Calculations on a surface Mo atom (bonded to 10 Mo, and to In of the adsorbate; level with the adsorbate-free surface's top heavy atom; one of 3 alike) beside reacted InCl3 (split into In (on Mo) and 3 × Cl (on Mo)) on bare Mo(110) (coverage 0.89 per nm²) with r²SCAN+rVV10 (remark: other products may be lower) yield a minimum Mo–Mo bond length of 2.63 Å, a maximum bond distance r_max(Mo–Mo) of 3.22 Å and a length of the Mo-In bond to the adsorbed species of 2.79 Å.